Calculated properties

| Formula | Symmetry | System | Functional | Remark | Substitution energy [eV] |
|---|---|---|---|---|---|
| MgHfNiCu | F-43m | Mn substituting for Cu, 1 in 8 | MACE-MPA-0 (machine-learned potential) | - | 0.53 |
| CuBC₄N₄ | P4̄3m | gallium at the nitrogen position, 1 in 16 | DFT-PBEsol | - | 4.52 |
| Mg₂ZnSn₅O₈ | Pmm2 | antimony at the magnesium position (site 2 of 2), 1 in 4 | r²SCAN+rVV10 | - | 3.77 |
| Nb₃Mo₄ | R3̄ | tungsten at the niobium position, 1 in 12 | DFT-PBEsol | - | 0.09 |
| MgCd₂SeTe₂ | Imm2 | mercury at the cadmium position (next to 2 Se and 2 Te), 1 in 10 | DFT-HSE06 | doubtful: it includes the strain energy of another functional's geometry | 0.76 |
| Hf₂Zr₂WC₅ | R3m | sodium at the hafnium position (site 2 of 2), 1 in 6 | DFT-HSE06 | - | 7.91 |
| chalcopyrite CuInSe₂ | - | antimony at the selenium position, 1 in 16 | DFT-PBEsol | - | 1.33 |
| Ir₄Ni | C2/m | copper at the iridium position, 1 in 24 | DFT-r2SCAN | - | 0.33 |
| Sc₅Se₄ | I4/m | phosphorus at the selenium position, 1 in 12 | BEEF-vdW | doubtful: it includes the strain energy of another functional's geometry | 0.11 |
| TiMo3S5Se3 | Cm | In substituting for Mo (site 3 of 3), 1 in 6 | r²SCAN+rVV10 | - | 3.20 |
| Ba₂AgO₃ | Immm | carbon at the oxygen position (next to 2 Ag), 1 in 15 | MACE-MPA-0 (machine-learned potential) | - | 6.00 |
| InGa₂P₂As | P3m1 | selenium at the arsenic position (site 2 of 2), 1 in 6 | DFT-HSE06 | doubtful | 0.76 |
| alpha-Ti | P6₃/mmc | substitutional iridium impurity, 1 in 36 | r²SCAN+SOC | doubtful: it includes the strain energy of another functional's geometry | -1.21 |
| CsCl-type CoSi | Pm-3m | Ta substituting for Co, 1 in 16 | DFT-r2SCAN | doubtful | 1.63 |
| stannite Cu₂HgSnSe₄ | I4̄2m | hafnium at the tin position, 1 in 4 | DFT-HSE06 | - | -2.18 |
| ZrNbAlC | P6₃mc | tantalum at the niobium position, 1 in 8 | rev-vdW-DF2 | doubtful: it includes the strain energy of another functional's geometry | -0.13 |